DFT results

HSE06 run on Sc5Si3 (P63/mcm), Rh substituting for Sc (8-fold site), 1 in 20 finished: average DOS within approximately ±0.4 eV of the Fermi level = 0.448 states/eV per atom
r2SCAN run on strontium bismuth copper sulfide SrBiCuS3 (Cmcm) finished: strong-absorption edge at α = 10 × 10⁴ cm⁻¹ = 2.337 eV, reflectance (589 nm) = 31.35 %, n(589 nm) = 3.533, imaginary part of the refractive index at 589 nm = 0.188, n(193 nm) = 1.469, imaginary part of the refractive index at 193 nm = 2.054
MS-B86bl run on intermetallic Pd5Zn (P-62m) (remark: doubtful: it includes the strain energy of another functional's geometry) finished: ΔHf = -0.19 eV per atom
HSE06 run on CdAl4SbAs2PSe (Pm) finished: average distance d_avg from As to the 4 nearest atoms = 2.484 Å, average distance d_avg from P to the 4 nearest atoms = 2.418 Å
HSE06 run on Ti7Mn2 (C2/m) finished: computed electronic band gap = 0.00 eV
TASK run on rubidium rhenium iodide Rb2ReI6 (Fm-3m), (111) surface, 13.0-Å-thick slab (remark: not the ground state) finished: maximum local spin moment = 2.853 μ_B
r2SCAN run on Ga5AlNP5 (Pm), In dopant on a Ga site (InGa) (site 4 of 5), substitution level 1/10 finished: a-axis length = 5.283 Å, unit cell dimension b = 3.779 Å, c = 11.42 Å, average of the 4 shortest interatomic distances from the doping site = 2.501 Å, relative change in volume per atom = 2.066 %
r2SCAN run on ruthenium silicide Ru2Si, (010) slab, around 8 angstroms thick, outermost ruthenium swapped out for cobalt finished: net magnetic moment μ = 0.55 μB per atom
PBEsol run on hcp Sn (11-20) surface, 10.1-Å-thick slab finished: surface formation energy = 0.50 J/m2 [experimental value: Sn (I41/amd): mean surface energy = 0.68 J/m² (polycrystal)]
PBEsol run on lithium mercury thallium sulfide LiHg2TlS4 (I-42m) finished: computed largest eigenvalue gap in the neighborhood of the Fermi level = 0.425 eV, computed HOMO-LUMO energy gap ΔEHL = 0.425 eV
TM run on La6Ge2AsTe3 (P-1) finished: average DOS within approximately ±0.4 eV of the Fermi level = 0.286 states/eV per atom
WC run on B-V2O5 (C2/c), Cl substituting for O (site 1 of 3), 10% Cl finished: total spin moment ms of the cell = 1 μ_B, maximum local spin moment = 0.498 μ_B